Relaxed structures from a DFT study of Ti on Ga's site in Ga3AlP4 (P-43m)

They can include metastable forms and reference structures, such as a clean host or a free molecule. Learned potentials proposed many of the starting structures, and made any amorphous part.

A periodic cell (Al6Ga17P24Ti, charge -2, net moment 3 μB), relaxed in HSE06:
48
Lattice="-5.4595 -5.4595 5.4595 -5.4595 5.4595 5.4595 -5.4595 0 -10.9189" pbc="T T T"
P -6.822 -1.355 -9.552
Ga -8.206 -0.036 -8.155
P -6.89 1.301 -6.759
Ga -8.167 -2.738 -5.468
Ga -8.205 2.722 -5.45
Al -10.889 5.435 -5.47
Al -5.491 -0.022 -5.448
P -9.496 -4.148 -4.161
P -6.823 -1.383 -4.062
P -9.571 1.364 -4.079
P -4.09 1.351 -4.113
Ti -10.918 -2.756 -2.718
Ga -5.462 -2.738 -2.696
Ga -8.188 0.009 -2.711
Ga -2.726 0.014 -2.731
Ga -10.914 2.74 -2.725
P -4.091 -1.353 -1.352
P -12.263 1.361 -1.383
P -6.797 1.385 -1.371
P -9.55 4.108 -1.359
P -9.503 -1.319 -1.315
Ga -8.177 -2.713 0.008
Al -10.894 0.009 -0.01
Al -5.453 0.022 0.008
Ga -8.191 2.721 -0.008
P -12.254 -1.381 1.343
P -6.822 4.106 1.346
P -6.811 -1.351 1.378
P -9.563 1.387 1.382
P -4.075 1.356 1.363
Ga -10.897 -2.737 2.709
Ga -5.477 -2.731 2.746
Ga -13.636 -0.025 2.691
Ga -8.182 0.031 2.73
Ga -5.454 2.73 2.695
P -6.826 -4.104 4.111
P -9.562 -1.351 4.075
P -4.121 -1.385 4.12
P -12.297 1.351 4.098
P -6.809 1.39 4.081
P -4.094 4.077 4.07
Ga -8.197 -2.702 5.448
Al -10.914 0.022 5.453
Al -5.479 0.002 5.469
Ga -8.184 2.732 5.464
P -6.865 -1.322 6.781
P -9.573 1.387 6.83
Ga -8.189 0.001 8.167

A periodic cell (Al6Ga17P24Ti, charge -3, net moment 2 μB), relaxed in HSE06:
48
Lattice="-5.4595 -5.4595 5.4595 -5.4595 5.4595 5.4595 -5.4595 0 -10.9189" pbc="T T T"
P -6.817 -1.352 -9.551
Ga -8.21 -0.026 -8.164
P -9.572 -1.383 -6.801
P -6.889 1.297 -6.752
Ga -8.17 -2.756 -5.47
Al -5.476 -0.016 -5.438
Ga -8.208 2.704 -5.447
P -9.501 -4.15 -4.158
P -6.824 -1.386 -4.078
P -9.573 1.356 -4.075
Ti -10.924 -2.758 -2.715
Ga -5.464 -2.737 -2.711
Ga -8.178 0.007 -2.709
Ga -2.729 0 -2.732
Ga -10.918 2.724 -2.725
P -4.098 -1.353 -1.359
P -12.265 1.354 -1.379
P -6.799 1.386 -1.361
P -9.557 4.108 -1.365
P -9.502 -1.324 -1.311
Ga -8.17 -2.707 0.013
Al -10.891 0.01 0
Al -5.451 0.013 0.004
Ga -8.19 2.743 -0.01
P -12.264 -1.381 1.34
P -9.546 -4.102 1.356
P -6.8 -1.344 1.383
P -9.548 1.387 1.376
P -4.083 1.359 1.359
P -6.815 4.105 1.359
Ga -10.908 -2.729 2.709
Ga -5.466 -2.728 2.749
Ga -13.629 -0.016 2.699
Ga -8.182 0.017 2.728
Ga -5.449 2.729 2.712
P -6.831 -4.103 4.099
P -9.571 -1.343 4.073
P -12.287 1.354 4.103
P -6.82 1.386 4.084
P -4.088 4.078 4.081
Ga -8.201 -2.701 5.442
Al -10.918 0.01 5.457
Al -5.48 0.005 5.46
Ga -8.18 2.749 5.464
P -6.866 -1.326 6.773
P -9.572 1.389 6.816
Ga -8.196 0.007 8.161
Al -10.9 -0.015 10.897

A periodic cell (Al6Ga17P24Ti, charge +1), relaxed in DD-RSH-CAM with forces of up to 0.17 eV/Å left:
48
Lattice="-5.4595 -5.4595 5.4595 -5.4595 5.4595 5.4595 -5.4595 0 -10.9189" pbc="T T T"
P -6.819 1.359 -6.827
Ga -8.172 -2.702 -5.473
Al -10.902 0.015 -5.472
Al -5.434 -0.003 -5.452
Ga -8.202 2.757 -5.446
P -9.562 -4.094 -4.088
P -6.807 -1.36 -4.098
P -9.553 1.367 -4.102
P -4.098 1.363 -4.09
P -12.277 4.092 -4.1
Ga -8.165 0.018 -2.755
Ti -10.919 -2.717 -2.723
Ga -13.667 0.018 -2.706
Ga -2.725 -0.006 -2.731
Ga -10.917 2.732 -2.73
Ga -5.454 2.73 -2.72
P -9.551 -1.356 -1.355
P -4.087 -1.365 -1.36
P -12.281 1.368 -1.356
P -6.814 1.355 -1.36
P -9.558 4.093 -1.361
Ga -8.168 -2.757 0.018
Al -10.931 0.016 0.013
Al -5.452 -0.008 -0.006
Al -0.022 -0.002 -0.006
Ga -8.186 2.722 -0.003
P -12.272 -1.362 1.365
P -6.82 -1.355 1.356
P -9.55 1.358 1.361
P -4.105 1.361 1.364
P -6.825 4.092 1.358
Ga -5.461 -2.731 2.719
Ga -8.188 -0.007 2.731
Ga -2.743 -0.019 2.702
Ga -10.902 2.729 2.732
Ga -5.469 2.73 2.728
Ga -13.632 -0.016 2.757
P -6.816 -4.095 4.092
P -9.556 -1.356 4.103
P -4.104 -1.364 4.096
P -12.268 1.363 4.095
P -6.821 1.358 4.096
P -4.107 4.101 4.1
Ga -8.206 -2.755 5.441
Al -10.923 -0.006 5.465
Ga -8.187 2.721 5.459
P -6.821 -1.359 6.817
P -9.558 1.356 6.82

A periodic cell (Al6Ga17P24Ti, net moment 1 μB), relaxed in DD-RSH-CAM:
48
Lattice="-5.4595 -5.4595 5.4595 -5.4595 5.4595 5.4595 -5.4595 0 -10.9189" pbc="T T T"
P -6.823 -1.361 -9.553
P -6.866 1.317 -6.799
Ga -8.169 -2.734 -5.465
Al -5.454 -0.007 -5.458
Ga -8.207 2.726 -5.453
P -9.514 -4.137 -4.114
P -6.809 -1.365 -4.094
P -9.562 1.361 -4.091
Ti -10.919 -2.718 -2.723
Ga -5.454 -2.728 -2.72
Ga -8.155 0.025 -2.735
Ga -2.727 -0.005 -2.73
Ga -10.917 2.732 -2.729
P -4.093 -1.36 -1.355
P -12.273 1.362 -1.369
P -6.799 1.379 -1.364
P -9.55 4.099 -1.366
P -9.499 -1.319 -1.336
Ga -8.164 -2.731 0.009
Al -10.91 0.009 0.001
Al -5.458 0.001 -0.001
Ga -8.189 2.728 -0.004
P -12.258 -1.382 1.345
P -9.544 -4.103 1.352
P -6.816 -1.353 1.37
P -9.558 1.37 1.367
P -4.099 1.352 1.362
P -6.821 4.099 1.355
Ga -10.897 -2.73 2.719
Ga -5.476 -2.73 2.74
Ga -13.618 -0.028 2.721
Ga -8.187 0.008 2.73
Ga -2.757 -0.031 2.738
Ga -5.458 2.732 2.719
P -6.829 -4.102 4.107
P -9.559 -1.352 4.088
P -4.117 -1.383 4.116
P -12.273 1.352 4.097
P -6.814 1.371 4.092
P -4.106 4.096 4.095
Ga -8.209 -2.73 5.448
Al -10.916 0.001 5.462
Al -5.465 0.009 5.459
Ga -8.185 2.728 5.461
Al -5.461 5.454 5.46
P -6.873 -1.322 6.798
P -9.574 1.38 6.824
Ga -8.218 0.023 8.192

A periodic cell (Al6Ga17P24Ti, charge -1, net moment 2 μB), relaxed in DD-RSH-CAM:
48
Lattice="-5.4595 -5.4595 5.4595 -5.4595 5.4595 5.4595 -5.4595 0 -10.9189" pbc="T T T"
P -6.821 -1.354 -9.553
Ga -8.205 -0.026 -8.153
P -9.577 -1.387 -6.797
P -6.869 1.291 -6.761
Ga -8.171 -2.759 -5.462
Ga -8.203 2.7 -5.458
Al -10.892 5.434 -5.474
Al -5.483 -0.026 -5.441
P -9.509 -4.163 -4.154
P -6.822 -1.385 -4.068
P -4.086 1.348 -4.113
P -9.567 1.358 -4.083
Ti -10.919 -2.722 -2.726
Ga -5.466 -2.728 -2.695
Ga -8.173 0.013 -2.709
Ga -2.726 0.001 -2.73
Ga -10.916 2.732 -2.73
P -12.265 1.358 -1.377
P -6.794 1.386 -1.365
P -9.555 4.106 -1.364
P -4.091 -1.354 -1.347
P -9.498 -1.297 -1.297
Ga -8.174 -2.706 0.012
Al -10.897 0.019 0.011
Al -5.457 0.009 0.005
Ga -8.194 2.731 -0.009
P -12.258 -1.386 1.339
P -6.821 4.104 1.347
P -6.808 -1.35 1.383
P -4.08 1.349 1.354
P -9.563 1.39 1.385
Ga -10.898 -2.731 2.705
Ga -13.632 -0.025 2.693
Ga -8.188 0.016 2.731
Ga -5.447 2.731 2.695
Ga -5.476 -2.73 2.753
P -6.826 -4.11 4.114
P -9.569 -1.35 4.077
P -12.295 1.349 4.103
P -6.811 1.392 4.074
P -4.093 4.077 4.07
Ga -8.199 -2.705 5.446
Al -5.477 0.021 5.448
Al -10.919 0.011 5.455
Ga -8.181 2.731 5.468
P -6.873 -1.297 6.755
P -9.579 1.385 6.826
Ga -8.198 0.012 8.167

A periodic cell (Al6Ga17P24Ti, charge -3), relaxed in DD-RSH-CAM:
48
Lattice="-5.4595 -5.4595 5.4595 -5.4595 5.4595 5.4595 -5.4595 0 -10.9189" pbc="T T T"
P -6.813 -1.346 -9.543
P -9.557 -1.38 -6.797
P -6.876 1.322 -6.789
Ga -8.166 -2.768 -5.471
Al -5.475 0.008 -5.474
Ga -8.211 2.7 -5.457
P -9.548 -4.103 -4.141
P -6.806 -1.38 -4.095
P -9.574 1.347 -4.088
P -4.095 1.351 -4.11
Ti -10.885 -2.73 -2.66
Ga -8.169 0.022 -2.723
Ga -2.734 -0.009 -2.727
Ga -10.91 2.712 -2.719
P -12.267 1.339 -1.382
P -6.799 1.387 -1.368
P -9.551 4.101 -1.375
P -9.475 -1.322 -1.295
P -4.111 -1.348 -1.347
Ga -8.163 -2.747 0.015
Al -10.892 0.019 -0.008
Al -5.455 0.012 0.015
Ga -8.196 2.72 -0.014
P -12.265 -1.374 1.332
P -4.096 1.368 1.346
P -6.804 -1.348 1.383
P -9.561 1.384 1.371
P -6.82 4.104 1.356
Ga -10.907 -2.736 2.702
Ga -5.459 -2.706 2.746
Ga -13.651 0.015 2.679
Ga -8.181 0.013 2.734
Ga -2.758 -0.022 2.744
Ga -10.925 2.713 2.749
Ga -5.456 2.748 2.718
P -6.836 -4.099 4.086
P -9.575 -1.344 4.074
P -12.286 1.341 4.101
P -6.814 1.371 4.098
P -4.11 4.091 4.107
Ga -8.197 -2.681 5.439
Al -10.911 0.003 5.466
Al -5.482 -0.031 5.466
Ga -8.181 2.771 5.465
P -6.833 -1.371 6.814
P -9.566 1.379 6.817
Ga -8.199 -0.031 8.164
Al -10.921 -0.001 10.907

A periodic cell (Al6Ga17P24Ti, charge -2, net moment 3 μB), relaxed in DD-RSH-CAM:
48
Lattice="-5.4595 -5.4595 5.4595 -5.4595 5.4595 5.4595 -5.4595 0 -10.9189" pbc="T T T"
P -6.819 -1.353 -9.555
Ga -8.204 -0.037 -8.154
P -6.883 1.295 -6.755
Ga -8.169 -2.739 -5.467
Ga -8.202 2.72 -5.451
Al -10.89 5.427 -5.476
Al -5.492 -0.027 -5.444
P -9.503 -4.156 -4.17
P -6.82 -1.386 -4.06
P -4.094 1.346 -4.116
P -9.575 1.363 -4.085
Ti -10.915 -2.743 -2.719
Ga -5.462 -2.742 -2.691
Ga -8.189 0.011 -2.713
Ga -2.726 0.015 -2.731
Ga -10.913 2.742 -2.724
P -4.094 -1.349 -1.35
P -12.261 1.361 -1.378
P -6.796 1.379 -1.368
P -9.552 4.11 -1.355
P -9.5 -1.307 -1.3
Ga -8.175 -2.716 0.013
Al -10.894 0.017 -0.002
Al -5.451 0.023 0.008
Ga -8.19 2.719 -0.009
P -12.252 -1.378 1.342
P -6.821 4.11 1.342
P -6.807 -1.348 1.375
P -9.562 1.387 1.383
P -4.074 1.354 1.359
Ga -10.898 -2.741 2.709
Ga -5.477 -2.731 2.746
Ga -13.639 -0.024 2.689
Ga -8.182 0.029 2.731
Ga -5.455 2.729 2.691
P -6.822 -4.108 4.113
P -4.124 -1.383 4.122
P -9.569 -1.348 4.075
P -12.298 1.346 4.102
P -6.809 1.391 4.081
P -4.095 4.073 4.069
Ga -8.199 -2.702 5.442
Al -10.913 0.023 5.455
Al -5.479 0.007 5.461
Ga -8.185 2.734 5.464
P -6.867 -1.312 6.767
P -9.572 1.382 6.83
Ga -8.189 0 8.17

A periodic cell (Al6Ga17P24Ti, charge -3, net moment 2 μB), relaxed in DD-RSH-CAM:
48
Lattice="-5.4595 -5.4595 5.4595 -5.4595 5.4595 5.4595 -5.4595 0 -10.9189" pbc="T T T"
Ga -8.197 -0.018 -8.169
P -9.549 -1.383 -6.792
P -6.868 1.297 -6.765
Ga -8.161 -2.791 -5.461
Ga -8.207 2.67 -5.455
Al -5.479 -0.004 -5.444
P -9.534 -4.15 -4.167
P -6.816 -1.387 -4.076
P -9.579 1.339 -4.088
P -4.091 1.351 -4.104
P -12.258 4.103 -4.087
Ti -10.902 -2.718 -2.704
Ga -5.469 -2.734 -2.695
Ga -8.177 0.02 -2.703
Ga -2.729 -0.015 -2.724
Ga -10.91 2.698 -2.721
P -12.26 1.336 -1.377
P -6.795 1.385 -1.36
P -9.565 4.104 -1.367
P -9.489 -1.302 -1.273
P -4.108 -1.341 -1.342
Ga -8.176 -2.715 0.02
Al -10.89 0.027 0.022
Al -5.456 0.001 0.015
Ga -8.206 2.73 -0.011
P -12.278 -1.377 1.338
P -4.078 1.359 1.344
P -6.825 4.115 1.345
P -6.797 -1.346 1.391
P -9.563 1.387 1.39
Ga -10.915 -2.727 2.696
Ga -13.652 0.012 2.694
Ga -8.183 -0.003 2.738
Ga -5.448 2.752 2.688
Ga -5.455 -2.702 2.754
P -6.82 -4.1 4.096
P -9.589 -1.345 4.071
P -12.294 1.346 4.11
P -6.81 1.397 4.071
P -4.097 4.07 4.084
Ga -8.196 -2.679 5.432
Al -5.489 0.004 5.427
Al -5.448 5.439 5.431
Al -10.912 0 5.464
Ga -8.174 2.768 5.463
P -6.857 -1.318 6.752
P -9.566 1.386 6.819
Ga -8.2 -0.018 8.157
